First-principles data

Sr₂SnO₄ (Ruddlesden-Popper), P42/ncm, stress-free
functional: GGA-PBEsol
remark: not checked against measurements
min. optical phonon freq. at Γ (28 atoms/cell, no NAC): 58 cm-1
highest optic-mode wavenumber at the Brillouin-zone centre (cell of 28 atoms, LO–TO splitting omitted): 726 cm-1

BaTiO₃ perovskite (1 Ti_Ba + 1 Ba vacancy per 8 f.u.), lowest in energy of the configurations tested, no applied stress, space group Pm
functional: GGA-PBEsol
remark: not checked against measurements
min. optical phonon freq. at Γ (39 atoms/cell, no NAC): 47 cm-1
highest optic-mode wavenumber at the Brillouin-zone centre (cell of 39 atoms, LO–TO splitting omitted): 828 cm-1

TiO₂ in its rutile form, film orientation: (101), strain: 25% of the misfit to WO₂, space group: P1
functional: GGA-PBEsol
remark: not checked against measurements; its symmetry isn't settled
min. optical phonon freq. at Γ (24 atoms/cell, no NAC): 14 cm-1
highest optic-mode wavenumber at the Brillouin-zone centre (cell of 24 atoms, LO–TO splitting omitted): 781 cm-1

TiO₂ in its rutile form, (100) film strained 50% of the way to the lattice of RhO2, space group Pnn2
functional: GGA-PBEsol
remark: not checked against measurements
min. optical phonon freq. at Γ (24 atoms/cell, no NAC): 51 cm-1
highest optic-mode wavenumber at the Brillouin-zone centre (cell of 24 atoms, LO–TO splitting omitted): 804 cm-1

rutile-type TiO₂ with 4 substitutional Y on the Ti sublattice and 2 vacancies on the O sublattice per 8-formula-unit cell, most favorable arrangement found, P1 symmetry, no external stress
functional: GGA-PBEsol
remark: not checked against measurements; the rutile cell is probably only metastable
min. optical phonon freq. at Γ (22 atoms/cell, no NAC): 81 cm-1
highest optic-mode wavenumber at the Brillouin-zone centre (cell of 22 atoms, LO–TO splitting omitted): 795 cm-1

rutile TiO2, (110) film clamped to the lattice of RuO2, space group Cmm2
functional: GGA-PBEsol
remark: not checked against measurements
min. optical phonon freq. at Γ (24 atoms/cell, no NAC): 53 cm-1
highest optic-mode wavenumber at the Brillouin-zone centre (cell of 24 atoms, LO–TO splitting omitted): 828 cm-1

perovskite (CaTiO₃)_8 cell with 1 H inserted interstitially and Ga occupying 1 of the Ti positions, most favorable arrangement found, P1 symmetry, no external stress
functional: GGA-PBEsol
remark: not checked against measurements
min. optical phonon freq. at Γ (41 atoms/cell, no NAC): 57 cm-1
highest optic-mode wavenumber at the Brillouin-zone centre (cell of 41 atoms, LO–TO splitting omitted): 3285 cm-1

TiO₂:Al (rutile, 2 Al_Ti + 1 V_O in 12 f.u.), lowest in energy of the configurations tested, no applied stress, space group Pm
functional: GGA-PBEsol
remark: not checked against measurements
min. optical phonon freq. at Γ (35 atoms/cell, no NAC): 32 cm-1
highest optic-mode wavenumber at the Brillouin-zone centre (cell of 35 atoms, LO–TO splitting omitted): 822 cm-1

TiO₂ in its rutile form, (110) film at +2% biaxial strain, space group Ima2
functional: GGA-PBEsol
remark: not checked against measurements
min. optical phonon freq. at Γ (24 atoms/cell, no NAC): 28 cm-1
highest optic-mode wavenumber at the Brillouin-zone centre (cell of 24 atoms, LO–TO splitting omitted): 784 cm-1

Ruddlesden-Popper Sr2TiO4, (001) film clamped to the lattice of SrMoO3, space group Fmm2
functional: GGA-PBEsol
remark: not checked against measurements; its symmetry isn't settled
min. optical phonon freq. at Γ (28 atoms/cell, no NAC): 25 cm-1
highest optic-mode wavenumber at the Brillouin-zone centre (cell of 28 atoms, LO–TO splitting omitted): 761 cm-1

rutile TiO2 with 2 Al for Ti and 1 O vacancy in 8 formula units, lowest arrangement found, stress-free, space group Cm
functional: GGA-PBEsol
remark: not checked against measurements; a lower form of the rutile cell exists
min. optical phonon freq. at Γ (23 atoms/cell, no NAC): 93 cm-1
highest optic-mode wavenumber at the Brillouin-zone centre (cell of 23 atoms, LO–TO splitting omitted): 851 cm-1

Sr₂TiO₄ (Ruddlesden-Popper), coherently strained (001) film, biaxial ε∥ = -0.5%, I4/mmm symmetry
functional: GGA-PBEsol
remark: not checked against measurements
min. optical phonon freq. at Γ (28 atoms/cell, no NAC): 71 cm-1
highest optic-mode wavenumber at the Brillouin-zone centre (cell of 28 atoms, LO–TO splitting omitted): 829 cm-1

TiO₂:Al (rutile, 2 Al_Ti + 1 V_O in 16 f.u.), lowest-energy configuration found, (110) film under +1% biaxial strain, space group Cm
functional: GGA-PBEsol
remark: not checked against measurements; the rutile cell can't hold a distortion that may lower it; for one orientation of the dopants
min. optical phonon freq. at Γ (47 atoms/cell, no NAC): 67 cm-1
highest optic-mode wavenumber at the Brillouin-zone centre (cell of 47 atoms, LO–TO splitting omitted): 875 cm-1

anatase TiO2, (001) film strained 50% of the way to the lattice of LaNiO3, space group I41/amd
functional: GGA-PBEsol
remark: not checked against measurements
min. optical phonon freq. at Γ (24 atoms/cell, no NAC): 68 cm-1
highest optic-mode wavenumber at the Brillouin-zone centre (cell of 24 atoms, LO–TO splitting omitted): 801 cm-1

(Mg + Ta)-doped rutile TiO₂ (12-f.u. cell, Ti sites substituted with 2 Mg and 4 Ta), lowest arrangement found, stress-free, space group Cmmm
functional: GGA-PBEsol
remark: not checked against measurements
min. optical phonon freq. at Γ (36 atoms/cell, no NAC): 20 cm-1
highest optic-mode wavenumber at the Brillouin-zone centre (cell of 36 atoms, LO–TO splitting omitted): 857 cm-1

perovskite polymorph of BaZrO₃, coherently strained (001) film, biaxial ε∥ = -1%, I4/mcm symmetry
functional: GGA-PBEsol
remark: not checked against measurements
min. optical phonon freq. at Γ (20 atoms/cell, no NAC): 62 cm-1
highest optic-mode wavenumber at the Brillouin-zone centre (cell of 20 atoms, LO–TO splitting omitted): 796 cm-1

perovskite SrTiO3 with 1 Mg for Ti and 2 Nb for Ti in 4 formula units, lowest arrangement found, stress-free, space group P1
functional: GGA-PBEsol
remark: not checked against measurements
min. optical phonon freq. at Γ (20 atoms/cell, no NAC): 34 cm-1
highest optic-mode wavenumber at the Brillouin-zone centre (cell of 20 atoms, LO–TO splitting omitted): 817 cm-1

perovskite CaTiO₃ containing 1 Ca vacancy and 2 interstitial H per 8 formula units, most favorable arrangement found, P1 symmetry, no external stress
functional: GGA-PBEsol
remark: not checked against measurements
min. optical phonon freq. at Γ (41 atoms/cell, no NAC): 85 cm-1
highest optic-mode wavenumber at the Brillouin-zone centre (cell of 41 atoms, LO–TO splitting omitted): 3568 cm-1

rutile-phase TiO₂ containing 2 Al in place of Ti and 2 Cl in place of O per 8 formula units, energetically most favorable arrangement found, stress-free monoclinic cell (Cm)
functional: GGA-PBEsol
remark: not checked against measurements
min. optical phonon freq. at Γ (24 atoms/cell, no NAC): 96 cm-1
highest optic-mode wavenumber at the Brillouin-zone centre (cell of 24 atoms, LO–TO splitting omitted): 822 cm-1

perovskite polymorph of SrTiO₃, (110) epitaxy on BaSnO₃, misfit fully accommodated elastically, film symmetry Cc
functional: GGA-PBEsol
remark: not checked against measurements
min. optical phonon freq. at Γ (20 atoms/cell, no NAC): 58 cm-1
highest optic-mode wavenumber at the Brillouin-zone centre (cell of 20 atoms, LO–TO splitting omitted): 776 cm-1

perovskite polymorph of SrZrO₃, coherently strained (111) film, biaxial ε∥ = +2%, P21/c symmetry
functional: GGA-PBEsol
remark: not checked against measurements
min. optical phonon freq. at Γ (20 atoms/cell, no NAC): 90 cm-1
highest optic-mode wavenumber at the Brillouin-zone centre (cell of 20 atoms, LO–TO splitting omitted): 754 cm-1

rutile-phase TiO₂ with 1 substitutional Hf on the Ti sublattice per 8-formula-unit supercell, (101) film coherently strained to RuO₂, space group P1̄
functional: GGA-PBEsol
remark: not checked against measurements; for one orientation of the dopants
min. optical phonon freq. at Γ (24 atoms/cell, no NAC): 41 cm-1
highest optic-mode wavenumber at the Brillouin-zone centre (cell of 24 atoms, LO–TO splitting omitted): 841 cm-1

rutile TiO2 with 2 Al for Ti and 1 O vacancy in 16 formula units, lowest arrangement found, (110) film clamped to the lattice of SnO2, space group P1
functional: GGA-PBEsol
remark: not checked against measurements; the rutile cell can't hold a distortion that may lower it; for one orientation of the dopants
min. optical phonon freq. at Γ (47 atoms/cell, no NAC): 42 cm-1
highest optic-mode wavenumber at the Brillouin-zone centre (cell of 47 atoms, LO–TO splitting omitted): 871 cm-1

rock-salt MgO with 8 Be for Mg in 16 formula units, one quasi-random cell, stress-free, space group P1
functional: GGA-PBEsol
remark: not checked against measurements; the rock-salt cell is probably only metastable
min. optical phonon freq. at Γ (32 atoms/cell, no NAC): 91 cm-1
highest optic-mode wavenumber at the Brillouin-zone centre (cell of 32 atoms, LO–TO splitting omitted): 1046 cm-1

Ruddlesden-Popper Sr₄Ti₃O₁₀ supercell (2 f.u.) in which Hf replaces 1 of the Ti atoms, C2/m, stress-free
functional: GGA-PBEsol
remark: not checked against measurements
min. optical phonon freq. at Γ (34 atoms/cell, no NAC): 31 cm-1
highest optic-mode wavenumber at the Brillouin-zone centre (cell of 34 atoms, LO–TO splitting omitted): 826 cm-1

TiO₂ in its rutile form, (111) film coherently strained to MoO₂, space group C2/c
functional: GGA-PBEsol
remark: not checked against measurements
min. optical phonon freq. at Γ (24 atoms/cell, no NAC): 65 cm-1
highest optic-mode wavenumber at the Brillouin-zone centre (cell of 24 atoms, LO–TO splitting omitted): 781 cm-1

anatase TiO2 with 1 La for Ti and 1 P for Ti in 8 formula units, lowest arrangement found, stress-free, space group P1
functional: GGA-PBEsol
remark: not checked against measurements; the anatase cell is probably only metastable; the anatase cell is partly reconstructed
min. optical phonon freq. at Γ (24 atoms/cell, no NAC): 56 cm-1
highest optic-mode wavenumber at the Brillouin-zone centre (cell of 24 atoms, LO–TO splitting omitted): 1070 cm-1

Ruddlesden-Popper Sr4Ti3O10, (001) film at +0.5% biaxial strain, space group Cmc21
functional: GGA-PBEsol
remark: not checked against measurements; its symmetry isn't settled
min. optical phonon freq. at Γ (34 atoms/cell, no NAC): 6 cm-1
highest optic-mode wavenumber at the Brillouin-zone centre (cell of 34 atoms, LO–TO splitting omitted): 810 cm-1

anatase-type TiO₂–SnO₂ superlattice with (001) stacking, 1 + 1 cation planes per period, cell relaxed to zero stress, I4̄m2
functional: GGA-PBEsol
remark: not checked against measurements
min. optical phonon freq. at Γ (12 atoms/cell, no NAC): 73 cm-1
highest optic-mode wavenumber at the Brillouin-zone centre (cell of 12 atoms, LO–TO splitting omitted): 786 cm-1

Ruddlesden-Popper Ca4Sn3O10, stress-free, space group P21/c
functional: GGA-PBEsol
remark: not checked against measurements; the Ruddlesden-Popper cell can't hold tilts that may lower it
min. optical phonon freq. at Γ (34 atoms/cell, no NAC): 75 cm-1
highest optic-mode wavenumber at the Brillouin-zone centre (cell of 34 atoms, LO–TO splitting omitted): 685 cm-1

Y/Ta-substituted SrTiO₃ in the perovskite structure (1 Ti-site Y and 1 Ti-site Ta per 4 f.u.), most favorable arrangement found, P1 symmetry, no external stress
functional: GGA-PBEsol
remark: not checked against measurements
min. optical phonon freq. at Γ (20 atoms/cell, no NAC): 62 cm-1
highest optic-mode wavenumber at the Brillouin-zone centre (cell of 20 atoms, LO–TO splitting omitted): 818 cm-1

Be-alloyed rock-salt MgO containing 2 Be in place of Mg per 16 formula units, single quasirandom supercell, space group P1, (111) film with in-plane lattice fixed to that of VN
functional: GGA-PBEsol
remark: not checked against measurements
min. optical phonon freq. at Γ (32 atoms/cell, no NAC): 194 cm-1
highest optic-mode wavenumber at the Brillouin-zone centre (cell of 32 atoms, LO–TO splitting omitted): 798 cm-1